{"formula": "Rb8GaNbO8", "sg": "C2/m", "xc": "SevenNet-l3i5 (machine-learned potential)", "bulk modulus K [GPa]": 17}
{"formula": "Sr2TiPbO6", "sg": "P4/mmm", "xc": "SevenNet-l3i5 (machine-learned potential)", "polycrystalline shear modulus in the Voigt-Reuss-Hill approximation [GPa]": 73.83, "aggregate Young's modulus Y (VRH) [GPa]": 187.2, "C11 [GPa]": 238.5, "C12 [GPa]": 101.0, "C13 [GPa]": 72.79, "C33 [GPa]": 239.2}
{"formula": "ZrH4", "sg": "C2/c", "xc": "DFT-LDA", "theoretical minimum vertical band gap [eV]": 3.418}
{"formula": "CaMnN2", "sg": "P63/mmc", "xc": "DFT (PBE)", "remark": "doubtful", "mean density of states in a window of roughly ±0.2 eV centred on E_F [states/eV per atom]": 0.121, "spin polarisation near the Fermi level [%]": 29.70}
{"formula": "ordered CsCl0.5Br0.5", "sg": "P4/mmm", "case": "(001)-plane biaxial strain: +1.5%", "xc": "PBEsol+D3(BJ)", "directionally averaged hole effective mass (harmonic mean) [m_e]": 0.926, "E_strained − E_unstrained [meV per atom]": 1.779, "direction-averaged in-plane stress σ_ip (positive for tension) [GPa]": 0.615}
{"formula": "In2GaYN4", "sg": "Pm", "case": "uniaxial [001] strain of -2%", "xc": "GW (G₀W₀@PBE)", "theoretical bandgap energy [eV]": 1.19}
{"formula": "TiSi3O8", "sg": "Immm", "xc": "DFT (PBEsol)", "theoretical minimum vertical band gap [eV]": 1.670}
{"formula": "CdZn3Se2Te2", "sg": "P-4m2", "xc": "r2SCAN meta-GGA", "theoretical minimum vertical band gap [eV]": 1.205}